P21/c monoclinic phase of ZrO$_2$ with Bi dopants at 6.25% of cation sites and charge-neutralizing O vacancies at 1.56% of sites, fully relaxed Zr$_{30}$Bi$_2$O$_{63}$ supercell, one special quasi-random structure | DFT (r2SCAN) (remark: not checked against measurements) | total energy relative to the ferroelectric orthorhombic phase (Pca21): -30.9 meV per formula unit
amorphous indium gallium zinc oxide with an atomic ratio of In:Ga:Zn = 5:1:3, O atom (bonded to 2 In and 1 Zn at 1.86 to 2.07 Å), pristine structure from quench run 4 | HSE06 on r2SCAN geometries (remark: such values missed their lab check; a learned potential made the glass) | ¹⁷O quadrupolar coupling constant C_Q: 4.27 MHz
gas-phase dissociative ionization e⁻ + AsMe2(NCO) → AsMe2⁺ + NCO + 2 e⁻ | r2SCAN-D4//ωB97X-D3(BJ) (remark: not checked against measurements) | thermochemical onset at 0 K: 11.32 eV
rock salt MgO, (H$_\text{i}$ + B$_\text{Mg}$) complex, charge +2, Cs symmetry, local vibrational mode: the 4th highest of 7, a bend or wag of H across its bond to O | DFT (r2SCAN) | mode frequency (harmonic): 944 cm^-1 | ω$_{harm}$ (defect B: ¹¹B → ¹⁰B): 946 cm^-1
LaSi2 (space group I41/amd), interstitial La | PBEsol + transition-state theory with r2SCAN vibrations (remark: the same calculation in r2SCAN missed its lab check on diffusion in compounds; its lowest form is La on Si's site plus Si interstitial; a lower path may exist) | log10 of the defect diffusion coefficient along the c axis in cm²/s at 300 °C: -12.2
ZrSiO$_4$ (space group I4$_1$/amd), V$_\text{Si}$, in the q = -4 charge state | DFT (r2SCAN) (remark: such values missed their lab check, which had only other elements) | average change in zirconium 3d binding energy from its perfect-crystal value for 2 atoms 2.7 Å from the defect center (initial-state approximation): -1.88 eV | average change in zirconium 3d binding energy from its perfect-crystal value for 4 atoms 3.5 Å from the defect center (initial-state approximation): -1.85 eV
α-cristobalite SiO$_2$(101) slab with single (Q3) silanols at a coverage of 4.9 nm⁻², N atom (in C6H18HfN3; bonded to 2 C and Hf; one of 2 alike) of the adsorbed product of the step O-Hf(NEtMe)3* + NH3 → O-Hf(NH2)(NEtMe)2* + HNEtMe (earlier: Hf(NEtMe)4 binds at O-H and loses NEtMe as HNEtMe), adsorbed at an areal density of 0.61/nm² | r2SCAN on r2SCAN+rVV10 geometries (remark: the product may have lower forms) | initial-state Bader charge of N (no core hole): -1.29 e | N Bader charge (core-hole state, incl. hole charge): -1.20 e | extra electrons in the adsorbate's Bader volumes with the core hole relative to the ground state (overestimate of charge transfer): 0.12 | spread of initial-state N 1s binding-energy shifts over like sites (maximum minus minimum): 0.08 eV
reaction Al(CH3CH(CH3)O)(N(CH3)2)2* → Al(CH3CH(CH3)O)(N(CH3)2)* + N(CH3)2* on Al-terminated γ-TiAl(110) | optB88-vdW//rev-vdW-DF2 (remark: this method puts whole depositions too far uphill) | reaction energy for separately adsorbed reactants and products: 0.19 eV
shorted thin-film capacitor of wurtzite-structured GaN(0001) with N-terminated HfN(111) as top and bottom electrodes, 8-cation-layer monodomain film, abrupt interfaces, NaCl-type HfN strained to match | LDA on r2SCAN+rVV10 geometries (remark: the same calculation in r2SCAN+rVV10 missed its lab check; an electrode reconstructed; sensitive to the k-mesh; a band edge is near the Fermi level in r2SCAN+rVV10, so carriers may spill into the film; includes any change in the interface's bonding) | electron barrier change ΔΦ$_n$ upon polarization switching (away from the electrode minus toward it): -0.32 eV
AlN (space group P6$_3$mc), IDB*-type inversion domain boundary on the (10$\bar{1}$0) plane, p = 10×10²⁰ cm⁻³ | LDA on r2SCAN geometries (remark: not checked against measurements) | planar fault energy: 254 mJ/m²
vitreous Si$_2$N$_2$O, reaction Si-O + HF → Si-F + H-O of one molecule with one Si-O bond, one bond chosen as representative, 1.61 Å long, coordination 3 O + 1 N at the attacked Si and 2 Si at the leaving O, angle at that O 122° | r2SCAN+rVV10 (remark: this method missed its lab check on reaction energies; a learned potential made the glass; the attacked bond doesn't fully break) | E(product) − E(empty glass) − E(free molecule): 0.83 eV
the second transition state in the aqueous cleavage of the Si-O bond of Si(OH)2-O in the ring Si(OH)2O(Si(OH)2O)2 (a cluster model of strained SiO2) by water (helped by H3PO4), 3 further explicit waters, etchant at 1 mol/L, associative path; at this point: Si-O breaks and 3 H transfers | B3LYP-D4/C-PCM | distance between the central Si and the leaving O: 1.898 Å | imaginary frequency (absolute value): 497 cm^-1
the gas-phase reaction As(OEt)3 → As(OH)(OEt)2 + C2H4 | transition-state theory on ωB97M-V//PBE0-D3(BJ) (remark: not checked against measurements) | common logarithm of the unimolecular rate coefficient in the high-pressure limit (s⁻¹), 200 °C: -14.6 | common logarithm of the unimolecular rate coefficient in the high-pressure limit (s⁻¹), 300 °C: -9.7 | common logarithm of the unimolecular rate coefficient in the high-pressure limit (s⁻¹), 400 °C: -6.2
gas-phase dissociative ionization e⁻ + InMe2(OSiH3) → InMe(OSiH3) + CH3⁺ + 2 e⁻ | PBE0-D3(BJ)//ωB97X-D3(BJ) (remark: not checked against measurements) | thermochemical onset at 0 K: 12.53 eV
the aqueous cleavage of the Ga-O bond of GaF2(H2O)-OGa(OH)2(H2O) (a cluster model of Ga2O3) by HF with H3O⁺, 3 further explicit waters, etchant at 1 mol/L, its parts already together, a path on which the metal first binds the new group | ωB97M-V/C-PCM//B3LYP-D4 (remark: this method missed its lab check; the metal has fewer neighbors than in many solids, so may react far more easily than its film; the metal may hold too few waters; ωB97M-V's barriers on metals are below measured ones; forms with a further bridge, which can be much lower, were left out) | effective activation Gibbs energy at 25 °C (maximum rise above the lowest preceding minimum, reactants included): 46.0 kJ mol⁻¹ | log10(k$_{Eyring}$/s⁻¹) per bond at 25 °C with 1 mol/L pre-associated etchant: 4.7
gas-phase reaction InCl2(NHEt) → InCl2(NH2) + C2H4 | transition-state theory on PBE0-D3(BJ)//ωB97M-V (remark: not checked against measurements) | common logarithm of the unimolecular rate coefficient in the high-pressure limit (s⁻¹), 200 °C: -15.0 | common logarithm of the unimolecular rate coefficient in the high-pressure limit (s⁻¹), 300 °C: -10.0 | common logarithm of the unimolecular rate coefficient in the high-pressure limit (s⁻¹), 400 °C: -6.5